* Al$_2$O$_3$ glass, Sn at the Al position, ⟨…⟩ over sites: HSE (remark: this method missed its lab check; a learned potential made the glass) ε$_{vert}$(-1→0) − E$_{VBM}$ 1.20 eV, unrelaxed charge transition level, energy below E$_{CBM}$, -1 → 0 in the -1 geometry 4.27 eV
* Hf–Mg–La–O glass (28.1 at.% Hf, 5.7 at.% Mg, 1.8 at.% La and 64.5 at.% O): r2SCAN+rVV10 (remark: a learned potential made the glass; this method failed its lab check; its conductivities tend to be low) κ$_{AF}$(600 K) 0.975 W/m-K
* SiC$_{0.111}$ glass (2.368 g/cm3): r2SCAN+rVV10 (remark: a learned potential made the glass) pressure -1.2 GPa
* amorphous Ta42Hf30Sr15Zr13 oxide: r2SCAN+rVV10 (remark: a learned potential made the glass; this method failed its lab check; its conductivities tend to be low) κ$_{AF}$(100 K) 0.368 W/m-K, κ$_{AF}$(150 K) 0.494 W/m-K, κ$_{AF}$(200 K) 0.589 W/m-K, κ$_{AF}$(250 K) 0.659 W/m-K, κ$_{AF}$(400 K) 0.774 W/m-K, κ$_{AF}$(500 K) 0.811 W/m-K
* amorphous Si76Ca24 oxynitride with 18% N: r2SCAN+rVV10 (remark: a learned potential made the glass; this method failed its lab check; its conductivities tend to be low) κ$_{AF}$(600 K) 1.08 W/m-K
* amorphous Sb22As18Se60: r2SCAN+rVV10 (remark: a learned potential made the glass; this method failed its lab check; its conductivities tend to be low) κ$_{AF}$(600 K) 0.161 W/m-K
* Ti–Nb–Si–La–O glass (22.4 at.% Ti, 6.5 at.% Nb, 2 at.% Si, 1.6 at.% La and 67.5 at.% O): r2SCAN+rVV10 (remark: a learned potential made the glass) mass per unit volume 4.087 g/cm^3, Young modulus 102.835 GPa, average cation coordination number 5.565, average nearest-neighbor bond length 1.971 Å, formation energy per atom (E$_{form}$) -3.201 eV atom⁻¹
* Zn–In–Zr–O glass (28.4 at.% Zn, 9.8 at.% In, 6.2 at.% Zr and 55.6 at.% O): r2SCAN+rVV10 (remark: a learned potential made the glass) average BEC of In 3.24 e, average BEC of O -2.22 e, average BEC of Zn 2.13 e, average BEC of Zr 5.02 e
* Zr–Hf–Ba–O glass (18.5 at.% Zr, 13 at.% Hf, 2.7 at.% Ba and 65.8 at.% O): r2SCAN+rVV10 (remark: a learned potential made the glass) average BEC of Ba 2.87 e, average BEC of Hf 4.98 e, average BEC of O -2.53 e, average BEC of Zr 5.06 e
* amorphous Si61K28B11 oxide: r2SCAN+rVV10 (remark: a learned potential made the glass) mass per unit volume 2.214 g/cm^3, Young modulus 35.326 GPa, average cation coordination number 4.600, average nearest-neighbor bond length 2.091 Å, formation energy per atom (E$_{form}$) -2.802 eV atom⁻¹
* amorphous Co81B19: r²SCAN (remark: a learned potential made the glass) harmonic heat capacity at 500 K 0.473 J g⁻¹ K⁻¹, harmonic heat capacity at 600 K 0.481 J g⁻¹ K⁻¹
* CuPN glass (atomic ratio Cu:P:N = 59:16:25): r²SCAN (remark: a learned potential made the glass) mass per unit volume 6.225 g/cm^3, average CN 8.567, average nearest-neighbor bond length 2.475 Å, formation energy per atom (E$_{form}$) 0.093 eV atom⁻¹
* Al–Bi–O glass (23.2 at.% Al, 16.8 at.% Bi and 60 at.% O): r2SCAN with HSE06's shift (remark: a learned potential made the glass) calculated Tauc band gap 3.835 eV, refractive index at 633 nm 2.068
* SiC$_{1.941}$ glass (2.610 g/cm3): r2SCAN+rVV10 (remark: a learned potential made the glass) harmonic heat capacity at 100 K 0.176 J g⁻¹ K⁻¹, harmonic heat capacity at 150 K 0.341 J g⁻¹ K⁻¹, harmonic heat capacity at 200 K 0.498 J g⁻¹ K⁻¹, harmonic heat capacity at 250 K 0.637 J g⁻¹ K⁻¹, harmonic heat capacity at 300 K 0.755 J g⁻¹ K⁻¹, harmonic heat capacity at 400 K 0.936 J g⁻¹ K⁻¹
* Hf–Si–Al–O glass (14.3 at.% Hf, 11.2 at.% Si, 9.4 at.% Al and 65.1 at.% O): r2SCAN+rVV10 (remark: a learned potential made the glass) volumetric mass density 5.42 g/cm^3
* amorphous In88Sn12 oxide: r2SCAN with HSE06's shift (remark: a learned potential made the glass) refractive index at 633 nm 2.153